Calculated properties

Cleavage through a sheet of As on Mo sites in the (100) plane of Mo (Im-3m) (2.52 As per nm² or 1 per 4 primitive cells of the plane, neutral cell, cut between atomic planes 1.58 Å apart) was studied in RPBE on rescaled r2SCAN geometries (remark: not checked against measurements; may be of another magnetic state), where its change in rigid work of separation per As atom relative to the pure crystal equals -2.56 eV, its σ_max of the rigid traction–separation curve (estimated at the r²SCAN peak position) equals 32.7 GPa and its peak traction change Δσ_max/σ_max,0 relative to the pure crystal (estimated at the r²SCAN peak opening) equals -12.0 %.